Ti3TaNi2 (No. 123) | r²SCAN | titanium 3d density of states at the Fermi energy per eV per titanium atom: 1.28 | tantalum 5d density of states at the Fermi energy per eV per tantalum atom: 0.49 | nickel 3d density of states at the Fermi energy per eV per nickel atom: 0.63
Ag3AuIn3O8 (No. 2) | r²SCAN | shear modulus G: 24.6 GPa | Young's modulus: 68.1 GPa | Poisson's ratio σ: 0.38 | density: 7.05 g/cm3 | K: 87.3 GPa | universal elastic anisotropy index: 11